DFT results

[the Boltzmann equation for a metal (on r2SCAN's electron-phonon coupling, with PBEsol's spin-orbit correction)] Ta2V3Ge in P63/mmc, hexagonal: electron MFP at 300 K (r²SCAN, incl. SOC correction if any) = 1.2 nm, phonon-limited electrical resistivity at 300 K (r2SCAN, including any spin-orbit correction) = 134.07 uOhm cm, line resistivity at 8 nm linewidth and 300 K (square cross-section, r2SCAN with any spin-orbit coupling correction) = 109.8 uOhm cm, Drude scattering time τ at 300 K = 4.27 fs, r2SCAN electrical resistivity anisotropy ratio (max/min, including any SOC correction) = 1.56, phonon-limited resistivity at 300 K along the most conductive direction (r2SCAN, with any spin-orbit correction) = 101.86 uOhm cm
[DFT-r2SCAN] ordered VW0.5Mo0.5 in F-43m, cubic: magnetic moment per atom = 0.00 μB per atom
[DFT-r2SCAN] Ca3AgSn3 in Imm2: electron-phonon resistivity at 300 K = 89.5 uOhm cm
[DFT-r2SCAN] RbGaI3 in P21/c, monoclinic: formation energy from the elements = -1.09 eV/atom
[DFT-r2SCAN] Cu3Ga3SiTe8 in P-4, tetragonal: phononic thermal conductivity κph parallel to the crystallographic a axis at 300 K from the BTE at the r2SCAN level = 6.61 W/(m K), r2SCAN lattice thermal conductivity κL in the b direction at 300 K from the phonon Boltzmann equation = 6.61 W/(m K), phonon thermal conductivity along the c axis at 300 K from r2SCAN Boltzmann transport calculations = 7.06 W/(m K), cutoff MFP giving half of the total lattice thermal conductivity at 300 K by the BTE with the r2SCAN meta-GGA = 150.1 nm, average LTC at 300 K excluding isotope scattering, from r2SCAN Boltzmann transport calculations = 6.89 W/(m K), r2SCAN BTE 4ph share of heat-carrying phonon scattering at T = 300 K = 10.2 %
[r2SCAN+rVV10] C12H5N18 in P-1: formation energy from the elements = 0.04 eV/atom
[DFT-r2SCAN] La4SnTe3 in P2/c, monoclinic: shear modulus = 29 GPa, Young's modulus = 73 GPa
[DFT-HSE06] KAg2SbS4 in I-42m, tetragonal (remark: relaxed again to a c axis 8% longer than its try's): HSE06 maximum zone-center phonon frequency without the non-analytical term correction = 383 1/cm, integrated molar absorption coefficient of the strongest IR line at the HSE06 level = 448 km/mol per formula unit, ΣI_IR/V (all modes, HSE06) = 7.45 km/mol per Å³, HSE06 intensity of the strongest IR band as a share of the total IR intensity = 29 %